HSE06+SOC run on HgSnS (mercury tin sulfide) (space group No. 63) finished: number density of carriers of each sign without doping at 300 K = 1.2e+20 cm⁻³, number density of carriers of each sign without doping at 600 K = 1.4e+20 cm⁻³, number density of carriers of each sign without doping at 900 K = 1.8e+20 cm⁻³
HSE06+SOC run on TlCu₃Se₂ (thallium copper selenide) (space group No. 12) finished: number density of carriers of each sign without doping at 300 K = 1.1e+14 cm⁻³, number density of carriers of each sign without doping at 600 K = 1.7e+17 cm⁻³, number density of carriers of each sign without doping at 900 K = 2.7e+18 cm⁻³
HSE06+SOC run on CaGe₃S₄ (space group No. 63) finished: number density of carriers of each sign without doping at 600 K = 4.3e+14 cm⁻³, number density of carriers of each sign without doping at 900 K = 3.4e+16 cm⁻³
r²SCAN+SOC run on HfTiSe4 (space group P2/m) (remark: The undoped crystal's own electrons and holes change the coefficient by 10 μV/K or more up to 10¹⁹ per cm³ at 300 K, up to 10²⁰ at 600 K and up to 10²⁰ at 900 K, and the second set's often at heavier doping and lower temperature too. Those values hang on the overlap, and on giving electrons and holes the same relaxation time. r2SCAN can close a real gap. HSE06 gives these bands a gap of 0.27 eV) finished: number density of carriers of each sign without doping at 300 K = 3e+19 cm⁻³, number density of carriers of each sign without doping at 600 K = 8.2e+19 cm⁻³, number density of carriers of each sign without doping at 900 K = 1.7e+20 cm⁻³
HSE06+SOC run on La3BiTe3 (space group R-3) finished: number density of carriers of each sign without doping at 300 K = 1.2e+15 cm⁻³, number density of carriers of each sign without doping at 600 K = 5e+17 cm⁻³, number density of carriers of each sign without doping at 900 K = 5.7e+18 cm⁻³
HSE06+SOC run on Ba₂LaAg₅Se₆ (barium lanthanum silver selenide) (space group No. 12) finished: number density of carriers of each sign without doping at 900 K = 5.5e+14 cm⁻³
r²SCAN+SOC run on NaNbN2 (space group R-3m) finished: number density of carriers of each sign without doping at 600 K = 4.3e+14 cm⁻³, number density of carriers of each sign without doping at 900 K = 7e+16 cm⁻³
r²SCAN+SOC run on InAsSe (space group No. 62) (remark: The undoped crystal's own electrons and holes change the coefficient by 10 μV/K or more up to 10¹⁸ per cm³ at 900 K, and the second set's often at heavier doping and lower temperature too. Those values hang on the gap, and on giving electrons and holes the same relaxation time. r2SCAN usually makes a gap too narrow. HSE06 gives these bands a gap of 1.22 eV) finished: number density of carriers of each sign without doping at 600 K = 6.3e+15 cm⁻³, number density of carriers of each sign without doping at 900 K = 2.6e+17 cm⁻³
HSE06+SOC run on Na₂AgSb (sodium silver antimonide) (space group No. 63) finished: number density of carriers of each sign without doping at 600 K = 2.6e+15 cm⁻³, number density of carriers of each sign without doping at 900 K = 1.6e+17 cm⁻³
r²SCAN+SOC run on ZnInPS (space group No. 160) finished: number density of carriers of each sign without doping at 600 K = 1.4e+14 cm⁻³, number density of carriers of each sign without doping at 900 K = 1.4e+16 cm⁻³
r²SCAN+SOC run on bismuth oxysulphide (space group No. 139) (remark: The undoped crystal's own electrons and holes change the coefficient by 10 μV/K or more up to 10¹⁹ per cm³ at 900 K, and the second set's often at heavier doping and lower temperature too. Those values hang on the gap, and on giving electrons and holes the same relaxation time. r2SCAN usually makes a gap too narrow. HSE06 gives these bands a gap of 1.27 eV) finished: number density of carriers of each sign without doping at 600 K = 1.6e+16 cm⁻³, number density of carriers of each sign without doping at 900 K = 5.8e+17 cm⁻³
r²SCAN+SOC run on ordered CuIn₀.₅Al₀.₅S₂ (space group No. 82) (remark: The undoped crystal's own electrons and holes change the coefficient by 10 μV/K or more up to 10¹⁸ per cm³ at 900 K, and the second set's often at heavier doping and lower temperature too. Those values hang on the gap, and on giving electrons and holes the same relaxation time. r2SCAN usually makes a gap too narrow. HSE06 gives these bands a gap of 2.06 eV) finished: number density of carriers of each sign without doping at 900 K = 6.9e+16 cm⁻³
r²SCAN+SOC run on diantimony trisulfide (space group No. 12) (remark: The undoped crystal's own electrons and holes change the coefficient by 10 μV/K or more up to 10¹⁸ per cm³ at 900 K, and the second set's often at heavier doping and lower temperature too. Those values hang on the gap, and on giving electrons and holes the same relaxation time. r2SCAN usually makes a gap too narrow. HSE06 gives these bands a gap of 1.69 eV) finished: number density of carriers of each sign without doping at 900 K = 6.3e+16 cm⁻³
HSE06+SOC run on ordered Hg₀.₅Cd₀.₅Te₀.₅Se₀.₅ (space group No. 160) finished: number density of carriers of each sign without doping at 300 K = 8.8e+16 cm⁻³, number density of carriers of each sign without doping at 600 K = 9.7e+17 cm⁻³, number density of carriers of each sign without doping at 900 K = 3.2e+18 cm⁻³
r²SCAN+SOC run on 3R-molybdenum(IV) telluride (remark: The undoped crystal's own electrons and holes change the coefficient by 10 μV/K or more up to 10¹⁹ per cm³ at 900 K, and the second set's often at heavier doping and lower temperature too. Those values hang on the gap, and on giving electrons and holes the same relaxation time. r2SCAN usually makes a gap too narrow. HSE06 gives these bands a gap of 1.18 eV) finished: number density of carriers of each sign without doping at 600 K = 3.9e+16 cm⁻³, number density of carriers of each sign without doping at 900 K = 1.6e+18 cm⁻³
HSE06+SOC run on SrCu4As2 (space group R-3m) finished: number density of carriers of each sign without doping at 300 K = 7.4e+20 cm⁻³, number density of carriers of each sign without doping at 600 K = 7.7e+20 cm⁻³, number density of carriers of each sign without doping at 900 K = 8.2e+20 cm⁻³